Computed values

DFT-PBEsol run on Ti₄La₄SiGeO₁₈ (Cm) (remark: doubtful: the cell and its end members may not have kept one structure) finished: enthalpy of mixing ΔH_mix from the C2/m end members La₂Ti₂SiO₉ and La₂Ti₂GeO₉ = -0.749 meV atom⁻¹